Formula & Space group & Functional & Calculated smallest direct band-gap energy E_g,dir [eV] \\
\hline
AgGaSi3H2Br3 & P-1 & HSE06 hybrid DFT & 2.73 \\